A15 Ta3Au (Pm-3n), Sc substituting for Ta, 4.17% Sc by r2SCAN meta-GGA → electronic density of states near the Fermi level (within about 0.4 eV) 1.011 states/eV per atom
LaSeCl (#62), (100) facet, 7.5 Å thick layer by r2SCAN meta-GGA → surface energy 0.7 J m⁻²
Ti3FeRu5Si3 (#44) by DFT (PBEsol) → isotropic shear modulus μ (Hill approximation) 140.4 GPa, Young's modulus (Voigt–Reuss–Hill average) 357.6 GPa, largest normal-mode wavenumber at the simulation cell's Brillouin-zone center 377.1 1/cm, enthalpy of mixing ΔH_mix from the Fm-3m end members TiFe2Si and TiRu2Si 18.23 meV atom⁻¹, Poisson's ratio (Hill) 0.273, aggregate compressional wave velocity VP 7.261 km s⁻¹
Sc4PBi3 (Cmmm) by DFT (PBEsol) → volume per atom 24 Å^3/atom